First-principles data

ZrNbSi2 [P21/m] | r2SCAN | avg. NN distance at the Nb site (7 neighbors): 2.701 angstrom